Computed values

Q: What does PBEsol give for hexagonal HgTe (P6$_{3}$/mmc, #194)?
A: The mean magnitude of the group velocity on the Fermi surface is 3.594 10⁵ m/s and the ΔE relative to P3221 is 105.6 meV/atom.